We ran r²SCAN on an ordered alloy formed by replacing 1 out of every 8 Ga atoms with Si in GaAs (F-43m) (neutral Ga7SiAs8 cell of symmetry F-43m, in tension along [111], other stresses relaxed) and found that its relative change in volume ΔV/V0 under 1% tensile strain is 0.4 %, its relative change in volume ΔV/V0 under 2.5% tensile strain is 1.2 %, its relative change in volume ΔV/V0 under 5% tensile strain is 2.6 %, its relative change in volume ΔV/V0 under 7.5% tensile strain is 4.4 %, its relative change in volume ΔV/V0 under 10% tensile strain is 6.2 % and its relative change in volume ΔV/V0 under 12.5% tensile strain is 8.1 %. When an ordered alloy formed by replacing 1 out of every 8 N atoms with S in AlN (P6_3mc) (wurtzite structure, neutral Al8N7S cell of symmetry P3m1, in shear on (10-10) along [-12-10], other stresses relaxed) is calculated with r²SCAN (remark: run without spin, though a magnetic state lies lower at the highest stress), the relative volume change at 1.4% shear strain is 0.0 %, the relative volume change at 3.5% shear strain is 0.0 %, the relative volume change at 7% shear strain is -0.1 %, the relative volume change at 10.5% shear strain is -0.2 %, the relative volume change at 14% shear strain is -0.4 % and the relative volume change at 17.5% shear strain is -0.8 %. When cubic Si (Fd-3m) (under a constant hydrostatic pressure of 8 GPa, in tension along [111], other stresses relaxed, stress and strain counted from the hydrostatic state) is calculated with r²SCAN, the relative change in volume ΔV/V0 under 1% tensile strain is 0.6 %, the relative change in volume ΔV/V0 under 2.5% tensile strain is 1.4 %, the relative change in volume ΔV/V0 under 5% tensile strain is 2.8 %, the relative change in volume ΔV/V0 under 7.5% tensile strain is 4.3 %, the relative change in volume ΔV/V0 under 10% tensile strain is 5.9 % and the relative change in volume ΔV/V0 under 12.5% tensile strain is 7.5 %. We ran r²SCAN on cubic Ge (Fd-3m) (under a constant hydrostatic pressure of 8 GPa, in tension along [100], other stresses relaxed, stress and strain counted from the hydrostatic state) (remark: past the first instability in r2SCAN) and found that its relative change in volume ΔV/V0 under 22.5% tensile strain is 9.8 %, its relative change in volume ΔV/V0 under 23.5% tensile strain is 9.8 %, its relative change in volume ΔV/V0 under 25% tensile strain is 9.9 % and its relative change in volume ΔV/V0 under 27.5% tensile strain is 9.1 %.